formula  theory  remark  Schottky barrier height for electrons [eV]  Schottky barrier height for holes [eV]
Fm-3m ErAs(100) on F-43m ZnS(110)  r²SCAN+rVV10 with HSE06 band edges  this method failed a lab check: a barrier's change between two metals on one substrate; 4f levels left out  1.48  1.92